Calculated properties

## PdAs2 (Pnnm)
r²SCAN results
density: 7.53 g/cc
energy relative to the most stable decomposition products: 23 meV atom⁻¹
crystal binding energy relative to isolated atoms: 3.60 eV/atom
Fermi-level density of states: 0.26 per eV per atom
expt.: PdAs2 (Pa-3): density = 7.9 g/cm³

## NaIn(CO3)2 (Pbcn)
HSE06 results
magnetic moment per atom: 0.00 μB/atom